Compound, Symmetry, Case, Theory, Remark, Result
K2CdSiTe4, "I-42m, tetragonal", -, DFT (LDA), -, effective mass of electrons 0.35 m_e
K3BiO4, P-1, -, HISS+SOC, -, computed minimum direct band gap 3.651 eV
Mn2ZrWO8 (010), "Cmmm, orthorhombic", 3.5 Å film, r2SCAN+rVV10, not the ground state, specific surface energy 0.70 J m⁻²
TaW5Mo6, Immm, "(001) surface, 6.7 Å film", hybrid DFT (HSE06), doubtful: it includes the strain energy of another functional's geometry, specific surface energy 3.64 J m⁻²